Computed values

crystal & symmetry & theory & remark & net magnetic moment μ [μ_B/atom] \\
\hline
stannite GaZn$_{2}$CuSe$_{4}$ & - & r2SCAN+rVV10 & - & 0.00 \\
ordered CsTe$_{0.5}$S$_{1.5}$ & Pnma, No. 62 & r2SCAN+rVV10 & - & 0.00 \\
Sr-Tb-Al compound SrTbAl$_{4}$ & Imm2, No. 44 & r²SCAN & 4f moments left out; the magnetic order is undecided & 0.11 \\
VSn2 & Fddd & PBEsol & - & 0.00 \\
SrRh & P63/mmc & r²SCAN & - & 0.00 \\
Y-Pd-Cu compound YPdCu$_{4}$ & F$\bar{4}$3m, No. 216 & r²SCAN & - & 0.00 \\
rhodium beryllium germanide (Rh$_{2}$BeGe) & Fm$\bar{3}$m, No. 225 & r²SCAN & - & 0.00 \\
GeVSe & P4/nmm, No. 129 & r²SCAN & - & 0.00 \\